zinc metasilicate (ZnSiO3) (space group R32, no. 155), -1.5% biaxial strain in (0001), no Poisson relaxation | HSE06@PBE | computed minimum direct band gap: 6.014 eV
BaCdAu2As2 (space group P-3m1) | AM05 | cell volume per atom: 23 Å³/atom